{"formula": "adsorbate-free Ru(0001)", "case": "C atom (in C4H12N2Ti; bonded to 3 H and N; one of 4 alike) of the adsorbed product of the step Ti(NMe2)3* → Ti(NMe2)2* + NMe2* (earlier: Ti(NMe2)4 dissociates at its bond to NMe2), at a coverage of 0.99/nm²", "xc": "r²SCAN on r²SCAN+rVV10 geometries", "remark": "the product may have lower forms", "net Bader charge of the carbon atom in the ground state [e]": 0.30, "C Bader charge (core-hole state, incl. hole charge) [e]": -0.80, "gain in QTAIM electron population of the adsorbate due to the core hole (exaggerates the charge transfer)": 0.63, "spread of initial-state C 1s binding-energy shifts over like sites (maximum minus minimum) [eV]": 0.23}
{"formula": "α-cristobalite SiO2(101) with 4.9 single silanols per nm²", "case": "C atom (in C6H17HfN2Se; bonded to 3 H and N; one of 2 alike) of the adsorbed product of the step O-Hf(NEtMe)3* + H2Se → O-Hf(NEtMe)2(SeH)* + HNEtMe (earlier: Hf(NEtMe)4 binds at O-H and loses NEtMe as HNEtMe), coverage 0.61 per nm²", "xc": "r²SCAN on r²SCAN+rVV10 geometries", "remark": "the product may have lower forms", "net Bader charge of the carbon atom in the ground state [e]": 0.45, "C Bader charge (core-hole state, incl. hole charge) [e]": -0.75, "gain in QTAIM electron population of the adsorbate due to the core hole (exaggerates the charge transfer)": 0.09, "spread of initial-state C 1s binding-energy shifts over like sites (maximum minus minimum) [eV]": 0.26}
{"formula": "clean m-HfO2(-111)", "case": "C atom (in C5HF6O2; bonded to O and 2 C; one of 2 alike) of reacted hexafluoroacetylacetone (enol) (split into C5HF6O2 (on Hf) and H (on O)), at a coverage of 0.76/nm²", "xc": "r²SCAN on r²SCAN+rVV10 geometries", "remark": "other products may be lower; less sure, as electrons probably drifted into a level that the hole pulls down", "C Bader charge (core-hole state, incl. hole charge) [e]": -0.19, "gain in QTAIM electron population of the adsorbate due to the core hole (exaggerates the charge transfer)": 0.30}